PBEsol run on Ti-Cu-Zn compound TiCu₂Zn in Fm-3m finished: logarithmic average phonon frequency ω_log = 14.7 meV, λ⟨ω²⟩ = 88 meV²
PBEsol run on ZrSn2 in Fddd finished: logarithmic average phonon frequency ω_log = 14.2 meV, λ⟨ω²⟩ = 70 meV²
PBEsol run on YIrC in P213 finished: logarithmic average phonon frequency ω_log = 22.7 meV, London penetration depth λL in the clean limit = 94 nm, clean-limit coherence length = 211 nm, superconducting gap anisotropy on the Fermi surface = 22 %, λ⟨ω²⟩ = 648 meV²
PBEsol run on Li-Au-Sn compound Li₂Au₃Sn in P-3m1 finished: logarithmic average phonon frequency ω_log = 6.7 meV, London penetration depth λL in the clean limit = 36 nm, clean-limit coherence length = 1130 nm, λ⟨ω²⟩ = 89 meV²
r2SCAN run on iridium beryllium boride Ir₂BeB₂ in I4/mmm finished: logarithmic average phonon frequency ω_log = 22.7 meV, λ⟨ω²⟩ (r2SCAN) = 296 meV²
PBEsol run on BaAgH3 in Pm-3m finished: logarithmic average phonon frequency ω_log = 40.3 meV, London penetration depth λL in the clean limit = 103 nm, clean-limit coherence length = 181 nm, superconducting gap anisotropy on the Fermi surface = 75 %, λ⟨ω²⟩ = 1454 meV²
PBEsol run on thallium copper selenide Tl₃Cu₂Se₃ in P4mm finished: logarithmic average phonon frequency ω_log = 7.1 meV, λ⟨ω²⟩ = 31 meV²
PBEsol run on sodium palladium antimonide NaPd₂Sb in Fm-3m finished: logarithmic average phonon frequency ω_log = 7.0 meV, London penetration depth λL in the clean limit = 41 nm, clean-limit coherence length = 359 nm, superconducting gap anisotropy on the Fermi surface = 63 %, λ⟨ω²⟩ = 55 meV²
PBEsol run on Sr2Pd3Ag in P63/mmc finished: logarithmic average phonon frequency ω_log = 11.4 meV, λ⟨ω²⟩ = 28 meV²
PBEsol run on Li-In compound Li₂In in Cmcm finished: logarithmic average phonon frequency ω_log = 13.4 meV, London penetration depth λL in the clean limit = 43 nm, clean-limit coherence length = 5017 nm, λ⟨ω²⟩ = 193 meV²
PBEsol run on Sr-In-Ga compound SrIn₂Ga₂ in I4/mmm finished: logarithmic average phonon frequency ω_log = 9.3 meV, λ⟨ω²⟩ = 52 meV²
PBEsol run on La-Sc-Mg compound La₂ScMg in Fm-3m finished: logarithmic average phonon frequency ω_log = 7.4 meV, London penetration depth λL in the clean limit = 74 nm, clean-limit coherence length = 101 nm, superconducting gap anisotropy on the Fermi surface = 36 %, λ⟨ω²⟩ = 76 meV²